Computed values

Q: What does r2SCAN meta-GGA give for cubic Sc₂O₃ (#206)?
A: The total magnetic moment per atom is 0.0 μB/atom.